Computed values

SevenNet-l3i5+D3(BJ) (machine-learned potential) run on BaCu2S2 (space group #62) finished: formation energy per atom = -1.0 eV per atom
PBEsol run on Sc2Pt4AlSi3 (space group #115), neutral scandium antisite on the platinum site (ScPt) (site 3 of 3), calculated in a cell of 40 atoms finished: D(E) averaged from about 0.4 eV below to about 0.4 eV above EF = 0.511 states/eV per atom
PET-MAD-S 1.6 (machine-learned potential) run on ordered Hf0.5Zr0.5WC2 (space group #12), (0 1 0) surface plane, thickness t = 6.3 Å finished: specific surface energy = 3.0 J/m2
r2SCAN run on BaCaCoN2 (space group #12), nitrogen-site sulfur (SN) (5-fold site), 12.5% S doping finished: D(E) averaged from about 0.4 eV below to about 0.4 eV above EF = 0.391 states/eV per atom, spin polarization near EF = -31.09 %, total spin moment ms of the cell = 6.707 μB, largest single-site spin moment (m_max) = 1.446 μB